Computed values

BaCoO3 in #63; r²SCAN+rVV10; formation energy: -1.96 eV per atom